Computed values

Within r2SCAN, OsHfGe (P$\bar{6}$2m, No. 189) is found to have an elastic shear modulus of 110 GPa, an E-modulus of 283 GPa, a Poisson coefficient of 0.29, a theoretical density of 15 g/cm^3, a bulk modulus of elasticity of 223 GPa and a universal elastic anisotropy (A$_U$) of 0.08.
Within r²SCAN+rVV10, IrSnS$_3$ (P2$_1$/m, No. 11) is found to have an elastic shear modulus of 26.3 GPa, an E-modulus of 67.2 GPa, a Poisson coefficient of 0.28, a theoretical density of 6.71 g/cm^3, a bulk modulus of elasticity of 41.5 GPa and a universal elastic anisotropy (A$_U$) of 2.5.
Ta$_2$S$_3$ (P2$_1$/m, No. 11) was studied in r2SCAN, where its elastic shear modulus equals 52.9 GPa, its E-modulus equals 134 GPa, its Poisson coefficient equals 0.27, its theoretical density equals 8.53 g/cm^3, its bulk modulus of elasticity equals 93.1 GPa and its universal elastic anisotropy (A$_U$) equals 0.49.
Within r2SCAN, Au$_3$PtPd$_{12}$ (P4/mmm, No. 123) is found to have an elastic shear modulus of 49.3 GPa, an E-modulus of 136 GPa, a Poisson coefficient of 0.38, a theoretical density of 13.9 g/cm^3, a bulk modulus of elasticity of 181 GPa and a universal elastic anisotropy (A$_U$) of 1.0.